crystal & space group & case & functional & result \\
\hline
TeSe & P4/mmm, #123 & - & PET-OMAD-S (machine-learned potential) & enthalpy of mixing ΔH_mix with respect to pure Cmmm tellurium and Cmmm selenium -14.13 meV per atom \\
Ru2P(111) & Fm-3m, #225 & 15.8 Å film & vdW-DF & D(E) averaged from about 0.2 eV below to about 0.2 eV above EF 1.252 states/eV per atom \\
ordered PbZr0.5Ti0.5O3 & P4mm, #99 & substitutional Cl impurity at the O site (next to 1 Zr), 8.33% Cl & revPBE & theoretical largest Eg near the Fermi energy 2.747 eV; theoretical E_gap (HOMO-LUMO) 0.000 eV \\
PdNiSi2 & Pmc21 & (010) surface, 17.5 Å film & LDA & vacuum work function 4.50 eV \\